First-principles data

Q: What does GGA-PBEsol give for a Ge_C center in tetragonal RuCo2AlC [No. 123] (25% Ge doping)?
A: The mean distance between the dopant and its 6 nearest neighbours is 2.401 angstrom and the ΔV/V (per-atom volumes) is 3.353 %.

Q: What does HSE06 hybrid DFT give for the (110) surface plane of tetragonal Nb5Cu [No. 123] (thickness t = 4.7 Å) (remark: doubtful: it includes the strain energy of another functional's geometry)?
A: The surface energy is 2.28 J/m².

Q: What does HSE06 hybrid DFT give for BaHfF6 [Cmme] (remark: doubtful: two programs disagree under PBEsol)?
A: The nearest-neighbor distance averaged over all atoms is 2.139 angstrom, the unit-cell edge length a is 7.592 angstrom and the b-axis length is 11.35 angstrom.

Q: What does r2SCAN+SOC give for a Se_P center in trigonal BaScP2O8 [No. 164] (1/6 substitution)?
A: The density of states within about 0.4 eV of the Fermi energy is 0.584 states/eV per atom.

Q: What does r2SCAN meta-GGA give for an In_Pd center (site 1 of 3) in tetragonal Ca2Pd4ZnGe3 [No. 115] (1/16 substitution)?
A: The density of states within about 0.4 eV of the Fermi energy is 0.452 states/eV per atom.

Q: What does AM05 give for the (001) surface plane of monoclinic Co5Ni2 [No. 12] (thickness t = 16.2 Å) (remark: doubtful: it includes the strain energy of another functional's geometry)?
A: The surface energy is 3.30 J/m².

Task: estimate the r2SCAN+SOC result for the (010) surface of Ti2HfMoC4 [C2/m] (4.6 Å film).
Answer: calculated energy gap 0.00 eV

Q: What does PBEsol+DMFT give for monoclinic CoVS3 [No. 11]?
A: The largest paramagnetic-state d-shell local moment at long times is 0.450 μ_B and the largest instantaneous d-shell moment m_inst is 1.869 μ_B.

Q: What does HSEsol give for a Hf_Nb center in tetragonal Nb2Ge [No. 140] (1/16 substitution)?
A: The density of states within about 0.4 eV of the Fermi energy is 0.515 states/eV per atom.

Q: What does HISS give for the (100) surface plane of tetragonal SrAg2GeSi [No. 107] (thickness t = 4.4 Å) (remark: doubtful: it includes the strain energy of another functional's geometry)?
A: The surface energy is 0.96 J/m².

Task: estimate the rev-vdW-DF2 result for a K_Y center in cubic yttrium hexaboride [No. 221] (1/4 substitution) (remark: doubtful: it includes the strain energy of another functional's geometry).
Answer: ΔE_sub 1.22 eV

Task: estimate the r2SCAN+D3(BJ) result for a Sb_Sn center in monoclinic SnZrBr6 [No. 12] (1/4 substitution).
Answer: net magnetic moment of the simulation cell (spin only) 1 μ_B and highest spin magnetic moment among all atomic sites 0.481 μ_B

Q: What does r2SCAN meta-GGA give for the (11-20) surface plane of rhombohedral ordered LiMg0.5Zn0.5N [No. 160] (thickness t = 5.2 Å)?
A: The ionization potential (IP) is 3.79 eV.

Task: estimate the HSE12s result for the (11-20) surface of YAgAl [P-6m2] (11.4 Å film) (remark: doubtful: the cells may differ in a second way, such as a distortion that only some of them made, so their differences needn't come from the stated change).
Answer: density of states within about 0.2 eV of the Fermi energy 0.560 states/eV per atom

Q: What does HSE06 hybrid DFT give for a neutral Se_Sn center in a sheet of ZrSn2Se6 (supercell of 36 atoms) (remark: doubtful)?
A: The calculated max. energy gap near EF is 1.107 eV and the calculated energy gap between occupied and unoccupied states is 1.107 eV.

Task: estimate the OFR2 result for the (001) surface of TaIrO4 [C2/m] (12.7 Å film).
Answer: CBM depth below vacuum 3.88 eV